First-principles data

orthorhombic Sr2Si (Pnma); the Wannier-Mott model (on r²SCAN's masses and permittivity) (remark: by the Wannier-Mott model); calculated binding energy of the exciton that the optical gap counts: 0.01 eV
trigonal SrMg2N2 (P-3m1, trigonal); the Wannier-Mott model (on r²SCAN's masses and permittivity) (remark: by the Wannier-Mott model); calculated binding energy of the exciton that the optical gap counts: 0.08 eV
tetragonal RbZn4P3 (P4/mmm, tetragonal); the Wannier-Mott model (on r²SCAN's masses and permittivity) (remark: by the Wannier-Mott model); calculated binding energy of the exciton that the optical gap counts: 0.03 eV
beta-tantalum oxide nitride; the Wannier-Mott model (on r²SCAN's masses and permittivity) (remark: by the Wannier-Mott model); calculated binding energy of the exciton that the optical gap counts: 0.10 eV
tetragonal TiSn2O4 (P42/mbc, tetragonal); the Wannier-Mott model (on r²SCAN's masses and permittivity) (remark: by the Wannier-Mott model); calculated binding energy of the exciton that the optical gap counts: 0.19 eV
monoclinic BiInO4 (P2/c, monoclinic); the Wannier-Mott model (on r²SCAN's masses and permittivity) (remark: by the Wannier-Mott model); calculated binding energy of the exciton that the optical gap counts: 0.03 eV
monoclinic ordered ZnGe0.5Si0.5N2 (P21, monoclinic); the Wannier-Mott model (on r²SCAN's masses and permittivity) (remark: by the Wannier-Mott model); calculated binding energy of the exciton that the optical gap counts: 0.10 eV
orthorhombic MgCd2S3 (Cmc21, orthorhombic); the Wannier-Mott model (on r²SCAN's masses and permittivity) (remark: by the Wannier-Mott model); calculated binding energy of the exciton that the optical gap counts: 0.09 eV
FeP4 (C2221); the Wannier-Mott model (on r²SCAN's masses and permittivity) (remark: by the Wannier-Mott model); calculated binding energy of the exciton that the optical gap counts: 0.03 eV
PrSF (P4/nmm); the Wannier-Mott model (on r²SCAN's masses and permittivity) (remark: by the Wannier-Mott model; 4f levels left out); calculated binding energy of the exciton that the optical gap counts: 0.11 eV
tetragonal Zn2SnS4 (I-42m, tetragonal); the Wannier-Mott model (on r²SCAN's masses and permittivity) (remark: by the Wannier-Mott model); calculated binding energy of the exciton that the optical gap counts: 0.07 eV
SrSn3Se4 (R-3m); the Wannier-Mott model (on r²SCAN's masses and permittivity) (remark: by the Wannier-Mott model); calculated binding energy of the exciton that the optical gap counts: 0.00 eV
defect chalcopyrite ZnGa2Te4 (I-4); the Wannier-Mott model (on r²SCAN's masses and permittivity) (remark: by the Wannier-Mott model); calculated binding energy of the exciton that the optical gap counts: 0.02 eV
chalcopyrite magnesium germanium diarsenide; the Wannier-Mott model (on r²SCAN's masses and permittivity) (remark: by the Wannier-Mott model); calculated binding energy of the exciton that the optical gap counts: 0.01 eV
orthorhombic AgMg2InSe4 (Pmn21, orthorhombic); the Wannier-Mott model (on r²SCAN's masses and permittivity) (remark: by the Wannier-Mott model); calculated binding energy of the exciton that the optical gap counts: 0.06 eV
CaZrN2 (R-3m); the Wannier-Mott model (on r²SCAN's masses and permittivity) (remark: by the Wannier-Mott model); calculated binding energy of the exciton that the optical gap counts: 0.03 eV